Simulation summary

amorphous SiO2 with 4.1 F per nm², tetrakis(ethylmethylamido)hafnium adsorbed, 1.45 nm² cell, gas at 10 Pa by transition-state theory on r2SCAN+rVV10 (remark: not checked against measurements; one patch of a glass that a learned potential made; the slab has a lower form) => log10(θ) at adsorption-desorption equilibrium for the intact molecule, 250 °C, reactions ignored -7.2
clean TiN(100) surface, Mo(CO)6 adsorbed on a full inhibitor layer of aniline (bound by aniline → C6H6N* + ½ H2; 4.5 per nm²), lateral cell area 1.78 nm², under 10 Pa of gas by transition-state theory on rev-vdW-DF2//r2SCAN+rVV10 (remark: not checked against measurements; with estimated vibrations) => log10(θ) at adsorption-desorption equilibrium for the intact molecule, 250 °C, reactions ignored -11.0
bare W(110), bis(diethylamino)silane adsorbed on a full inhibitor layer of aniline (bound by aniline → C6H6N* + ½ H2; 2.7 per nm²), 1.48 nm² cell, gas at 10 Pa by transition-state theory on rev-vdW-DF2//r2SCAN+rVV10 (remark: not checked against measurements; with estimated vibrations) => log10(θ) at adsorption-desorption equilibrium for the intact molecule, 250 °C, reactions ignored -8.4
amorphous HfO2 with 6.7 OH/nm², Hf(NO3)4 adsorbed on a full inhibitor layer of acetic acid (bound by AcOH + OH* → C2H3O2* + H2O; 6.7 per nm²), lateral cell area 1.19 nm², under 10 Pa of gas by transition-state theory on rev-vdW-DF2//r2SCAN+rVV10 (remark: not checked against measurements; one patch of a glass that a learned potential made; with estimated vibrations) => log10(θ) at adsorption-desorption equilibrium for the intact molecule, 250 °C, reactions ignored -2.4